First-principles data

Formula & Symmetry & System & Functional & Remark & ω$_{max}$(Γ) [cm^-1] \\
\hline
SnPbAs$_2$ & R3m & - & r2SCAN+rVV10 & without LO-TO splitting & 159 \\
SrSi2 & P4332 & - & PBEsol & without LO-TO splitting & 420 \\
Nb4GaC2 & R-3m & - & PBEsol & without LO-TO splitting & 648 \\
Cs2MnF2I4 & I4/mmm & - & MACE-MPA-0 (machine-learned potential) & without LO-TO splitting & 606 \\
Ag$_2$BiSbS$_2$Cl$_4$ & Amm2 & - & PET-MAD-S 1.6+D3(BJ) (machine-learned potential) & without LO-TO splitting & 309 \\
C$_2$H$_3$P & Cmc2$_1$ & at p = 1.5 GPa & vdW-DF-C09 & without LO-TO splitting & 2883 \\
K2NaP & P63/mmc & - & BLYP+D3(BJ) & without LO-TO splitting & 214 \\
KVBr$_6$ & F-43m & - & PBEsol & without LO-TO splitting & 210 \\
Cs$_2$PdH$_6$ & Fm-3m & - & LDA & without LO-TO splitting & 1967 \\
TiAg$_2$Al & P4/mmm & - & PBEsol & without LO-TO splitting & 248 \\
Na$_2$AlScTe$_4$ & P2/m & - & PET-OMat-S (machine-learned potential) & without LO-TO splitting & 279 \\
CaCuAs & P4/nmm & - & PET-MAD-S 1.6 (machine-learned potential) & without LO-TO splitting & 213 \\
W$_4$PtGaS$_8$ & F-43m & - & GFN1-xTB (tight binding) & without LO-TO splitting & 598 \\
Hg$_2$Zn$_5$S$_4$Se$_3$ & R3m & - & PET-OMAD-S (machine-learned potential) & without LO-TO splitting & 323 \\
W$_3$Ru$_2$Ni & P4/mmm & - & HSE03 & without LO-TO splitting & 219 \\
Cr$_2$Ir$_2$Co$_2$GaSi & P-4m2 & - & PBEsol & without LO-TO splitting & 345 \\